Computed values

crystal  symmetry  system  theory  remark  result
YMo2Fe2  #139  -  r²SCAN  The state that began with all its spins parallel has lost its moments, and lies 16 meV per spin above this order in r2SCAN, which is far less than parallel spins do in the model. So its spins don't follow the model, and none of these values can be relied on  Weiss temperature θ_W -300 K
Sr2Ge3O8  #12  substitutional Sb impurity at the Ge site (Sb_Ge), site 4h at 0 0.26 0.5, in the growth that favours it most  r2SCAN with HSE06 band edges  -  E_form at the VBM (q = +1) -2.70 eV; E_form at the VBM (q = -1) 4.95 eV
NbCoRhZn  #216  -  r2SCAN with spin–orbit coupling  -  Rh orbital moment for magnetization along the c axis 0.016 μ_B; m_L(Rh) with spins along the a direction 0.008 μ_B
MgMnSc2O6  R-3  -  r2SCAN with spin–orbit coupling  -  Mn orbital moment for magnetization along the c axis -0.014 μ_B; m_L(Mn) with spins along the a direction -0.014 μ_B
CoNiCu2  R3m  -  r2SCAN with spin–orbit coupling  -  magnetocrystalline anisotropy K 0.49 MJ/m³; E_MCA 0.068 meV per magnetic atom; anisotropy field 1.9 T; κ (magnetic hardness) 1.21; theoretical (BH)_max 84 kJ/m³
Sr4AlNbO8  #14  substitutional Ti impurity at the Nb site (Ti_Nb), in the growth that favours it most  r2SCAN with HSE06 band edges  -  E_form at the VBM (q = 0) 1.31 eV; E_form at the VBM (q = -1) 2.16 eV
Fe2AlGe  P4/mmm  -  r²SCAN  -  critical temperature for antiferromagnetic order 696 K; mean-field ordering temperature 886 K; Weiss temperature θ_W -879 K; magnon bandwidth 414 meV; maximum magnon velocity 110 km s⁻¹; slowest spin-wave velocity v_sw 79 km s⁻¹
La6CrO12  R-3  holes  HSE06 with spin–orbit coupling  The holes are so heavy that they may hop rather than move in bands, which the calculation assumes  absolute Seebeck coefficient S(T = 600 K) at doping level N = 1e+18 cm⁻³ 825 uV/K; absolute Seebeck coefficient S(T = 600 K) at doping level N = 1e+19 cm⁻³ 627 uV/K; absolute Seebeck coefficient S(T = 600 K) at doping level N = 1e+20 cm⁻³ 428 uV/K; absolute Seebeck coefficient S(T = 600 K) at doping level N = 1e+21 cm⁻³ 230 uV/K
MnFe3Rh4  #123  -  r2SCAN with spin–orbit coupling  -  magnetocrystalline anisotropy K 0.16 MJ/m³; E_MCA 0.027 meV per magnetic atom; anisotropy field 0.20 T; κ (magnetic hardness) 0.23; theoretical (BH)_max 281 kJ/m³
CoPt8Cu2  C2/m  -  r2SCAN with spin–orbit coupling  -  magnetocrystalline anisotropy K 0.10 MJ/m³; E_MCA 0.099 meV per magnetic atom
Ag2MgGeO4  I-4  Ge on Mg's site  r2SCAN with HSE06 band edges  further charges may be stable  trap level E_t − E_v (+1/0) 1.93 eV
Cr3N2  #12  -  r²SCAN  -  slope of ln(magnetic moment) vs. ln(volume) 2.88; modulus of hydrostatic compression 122 GPa
ordered W0.875Mo0.125Se2  #187  -  HSE06 with spin–orbit coupling  -  600 K conductivity-to-relaxation-time ratio (undoped) 1.2e-05 ×10¹⁸ per Ω m s
K4NaAuP2  #194  -  r2SCAN+rVV10  -  V_zz(Au) -60.9 ×10²¹ V/m²; Au-site field-gradient asymmetry parameter 0.00
OsSe2  Pa-3  -  r²SCAN  -  V_zz(Os) -9.88 ×10²¹ V/m²; Os-site field-gradient asymmetry parameter 0.00; absolute value of eQV_zz/h at the osmium nucleus 205 MHz; highest NQR transition frequency for Os 103 MHz
CeCuAsH  #164  -  r²SCAN  -  absolute value of eQV_zz/h at the arsenic nucleus 19.3 MHz; highest NQR transition frequency for As 9.66 MHz; V_zz(H) 0.31 ×10²¹ V/m²; H-site field-gradient asymmetry parameter 0.00; absolute value of eQV_zz/h at the hydrogen nucleus 0.021 MHz; highest NQR transition frequency for H 0.016 MHz
P6_3/mmc MoS2(0001)/P6_3mc PbI2(0001) [4H polytype]  -  -  r2SCAN+rVV10 with HSE06 band edges  this method missed its lab check  ΔE_c (film relative to the substrate) 0.39 eV
MnZn4  #12  -  r2SCAN with spin–orbit coupling  -  magnetocrystalline anisotropy K 0.056 MJ/m³; E_MCA 0.025 meV per magnetic atom
K3Fe2H9  #194  -  r2SCAN shifted to the HSE06 gap  -  refractive index at 589 nm (E ⊥ c) 1.67; c-axis refractive index at 589 nm 2.24
Y2Fe3Ir  #194  -  r²SCAN  -  V_zz(Ir) -18.3 ×10²¹ V/m²; Ir-site field-gradient asymmetry parameter 0.00
BaSr3Zn  C2/m  -  r²SCAN  -  V_zz(Ba) -4.85 ×10²¹ V/m²; Ba-site field-gradient asymmetry parameter 0.54; absolute value of eQV_zz/h at the barium nucleus 27.7 MHz; highest NQR transition frequency for Ba 14.5 MHz; V_zz(Zn) 2.60 ×10²¹ V/m²; Zn-site field-gradient asymmetry parameter 0.55
Sr2PtGa2  C2/m  -  r²SCAN  -  V_zz(Pt) 22.3 ×10²¹ V/m²; Pt-site field-gradient asymmetry parameter 0.77
Ba2(CN2)Cl2  #12  at 300 K  r2SCAN+rVV10  -  100 × τ_4ph⁻¹/τ_total⁻¹ for heat-carrying modes 10; 100 × κ_C/(κ_P + κ_C) 3
Ho3Os  #62  189Os Mössbauer effect  r²SCAN  -  quadrupolar coupling constant at the Os nucleus 9.89 mm/s; V_zz(Os) 13.9 ×10²¹ V/m²; Os-site field-gradient asymmetry parameter 0.14